With r2SCAN+D3(BJ), we obtain for V3S2Se3Te [Cm, #8] an average distance from V to its 6 nearest neighbors of 2.480 angstrom.
Calculations on Tl2MnCl5Br [I4mm] with SCAN+rVV10 (remark: doubtful: it includes the strain energy of another functional's geometry) yield an E_f of -1.2 eV/atom.
With LDA, we obtain for Hf3BN2 [Immm, #71] a mean atomic volume of 12 Å³/atom.
Calculations on GaAlAsSb [Pmm2, #25] with r2SCAN-L yield an E_f of -0.3 eV/atom.